Calculated properties

formula  symmetry  functional  remark  result
VMoCoAgZnSi  P1  r2SCAN  the magnetic order is undecided  largest atom-resolved magnetic moment 0.46 Bohr magnetons; magnetic polarization J 0.01 T
Mn3CoNiB5  Cmcm  r2SCAN  -  largest atom-resolved magnetic moment 2.39 Bohr magnetons; magnetic polarization J 0.00 T; magnitude of the spin polarization at the Fermi level 0.00 %; E(lowest non-FM order) − E(FM) -5 meV per magnetic atom
YZr2NbFe8  P-4m2  r2SCAN+rVV10  -  largest atom-resolved magnetic moment 2.51 Bohr magnetons; magnetic polarization J 0.95 T; magnitude of the spin polarization at the Fermi level 18 %
MnCoSi4  P4/mmm  r2SCAN  -  largest atom-resolved magnetic moment 0.45 Bohr magnetons; magnetic polarization J 0.00 T; magnitude of the spin polarization at the Fermi level 0.00 %; E(lowest non-FM order) − E(FM) -5 meV per magnetic atom
VCo4  I4/m  r2SCAN  -  largest atom-resolved magnetic moment 1.78 Bohr magnetons; magnetic polarization J 1.19 T; magnitude of the spin polarization at the Fermi level 40 %
Cr2SbO6  P4_2/mnm  r2SCAN+U  -  largest atom-resolved magnetic moment 2.16 Bohr magnetons; magnetic polarization J 0.63 T; magnitude of the spin polarization at the Fermi level 100 %; E(lowest non-FM order) − E(FM) 25 meV per magnetic atom
V3CS2  P6_3/mmc  r2SCAN  -  largest atom-resolved magnetic moment 1.57 Bohr magnetons; magnetic polarization J 0.00 T; magnitude of the spin polarization at the Fermi level 0.00 %; E(lowest non-FM order) − E(FM) -73 meV per magnetic atom
CrFeAl2  Fm-3m  r2SCAN  -  largest atom-resolved magnetic moment 3.03 Bohr magnetons; magnetic polarization J 0.74 T; magnitude of the spin polarization at the Fermi level 37 %; E(lowest non-FM order) − E(FM) 201 meV per magnetic atom
V4Si4O13  P-1  r2SCAN+U  -  largest atom-resolved magnetic moment 2.21 Bohr magnetons; magnetic polarization J 0.00 T; E(lowest non-FM order) − E(FM) -10 meV per magnetic atom
MnRhSi  P-62m  r2SCAN  -  largest atom-resolved magnetic moment 3.77 Bohr magnetons; magnetic polarization J 1.12 T; magnitude of the spin polarization at the Fermi level 20 %; E(lowest non-FM order) − E(FM) 40.8 meV per magnetic atom
Al3TiO6  P1  r2SCAN+U  -  largest atom-resolved magnetic moment 0.68 Bohr magnetons; magnetic polarization J 0.00 T; E(lowest non-FM order) − E(FM) -1 meV per magnetic atom
Sr5O3  P4/nmm  r2SCAN  -  largest atom-resolved magnetic moment 0.16 Bohr magnetons; magnetic polarization J 0.01 T; magnitude of the spin polarization at the Fermi level 5 %; E(lowest non-FM order) − E(FM) 14 meV per magnetic atom